First-principles data

- LuHf₂In₅ (space group Cmmm): optB88-vdW density of states within about 0.4 eV of the Fermi energy 0.615 states/eV per atom
- SrGa₂Al (space group Pnma), Sn dopant on an Al site, 1 in every 8 substituted: DFT (PBEsol) density of states within about 0.4 eV of the Fermi energy 0.307 states/eV per atom
- L10 titanium monoaluminide, Cu dopant on a Ti site, 1 in every 16 substituted: DFT (r2SCAN) density of states within about 0.4 eV of the Fermi energy 0.771 states/eV per atom
- Hf2PtS2Te3Se (space group Cm): r²SCAN+D3(BJ) density of states within about 0.4 eV of the Fermi energy 0.296 states/eV per atom
- TaW3SSe7 (space group Cm), neutral W-on-Se antisite (site 1 of 7), 24-atom cell: DFT-LDA density of states within about 0.4 eV of the Fermi energy 0.416 states/eV per atom
- Mn₃Fe₃Co₂Ni₄ (space group P4mm): DFT (PBEsol) density of states within about 0.4 eV of the Fermi energy 1.206 states/eV per atom, spin polarisation of the electronic states near the Fermi level 13.72 %, isotropic shear modulus μ (Hill approximation) 128.6 GPa, Hill-averaged Young's modulus 325.1 GPa, C11 445.9 GPa, C12 49.53 GPa
- PtTa₂Se₆ (space group C2/m): DFT (r2SCAN) density of states within about 0.4 eV of the Fermi energy 0.151 states/eV per atom
- ordered TaW₀.₅Mo₀.₅S₄ (space group P6̄m2), Sb dopant on a S site (site 2 of 4), 12.5% Sb-doped: DFT-LDA density of states within about 0.4 eV of the Fermi energy 0.489 states/eV per atom
- Ba₂GaBi₅ (space group I4mm), Pb dopant on a Bi site (12-fold site), 1 in every 20 substituted: DFT-LDA (remark: doubtful) density of states within about 0.4 eV of the Fermi energy 0.478 states/eV per atom
- Ti₂CO (space group P4/mmm): DFT (r2SCAN) density of states within about 0.4 eV of the Fermi energy 0.447 states/eV per atom, isotropic shear modulus μ (Hill approximation) 172.7 GPa, Hill-averaged Young's modulus 422.7 GPa, mixing energy relative to TiC and TiO in the Fm3̄m structure -130.6 meV atom⁻¹, polycrystalline Poisson's ratio ν (Hill average) 0.224, longitudinal wave speed c_L in a polycrystal 9.670 km/s
- Nb₂VMo (space group Fm3̄m), neutral Mo-on-vanadium antisite defect, cell size N_atoms = 32: HSEsol density of states within about 0.4 eV of the Fermi energy 0.959 states/eV per atom
- TaSn₃S₄Se₄ (space group P2/m), neutral vacancy on the S sublattice (next to 3 Sn), cell size N_atoms = 24: DFT-LDA density of states within about 0.4 eV of the Fermi energy 0.305 states/eV per atom
- Ca2MgHf9N3 (space group P-3m1): DFT (PBEsol) density of states within about 0.4 eV of the Fermi energy 0.679 states/eV per atom, mixing energy relative to MgHf₃N and CaHf₃N in the Pm3̄m structure 16.14 meV atom⁻¹
- ordered In₀.₇₅Ga₀.₂₅Sb (space group Pm3̄m): DFT (PBEsol) density of states within about 0.4 eV of the Fermi energy 0.571 states/eV per atom
- ZrCo₄Cu (space group F4̄3m), Au dopant on a Cu site, 1 in every 4 substituted: optB86b-vdW density of states within about 0.4 eV of the Fermi energy 1.254 states/eV per atom, spin polarisation of the electronic states near the Fermi level -60.26 %, net spin magnetisation per cell 17.79 Bohr magnetons, maximum site-projected spin moment 1.232 Bohr magnetons
- Y₄SiPSe₂ (space group P2/m): hybrid DFT (HSE06) density of states within about 0.4 eV of the Fermi energy 0.214 states/eV per atom, isotropic shear modulus μ (Hill approximation) 53.97 GPa, Hill-averaged Young's modulus 131.8 GPa, polycrystalline Poisson's ratio ν (Hill average) 0.221, longitudinal wave speed c_L in a polycrystal 5.510 km/s, aggregate shear-wave velocity V_S 3.297 km/s